Calculated properties

[HISS] TiNbPd₈ (#83), at 6 GPa: density of states within about 0.2 eV of the Fermi energy = 0.582 states/eV per atom
[PET-OMat-S (machine-learned potential)] Li3Hg2In3Se8 (P-4): bulk modulus B0 = 33 GPa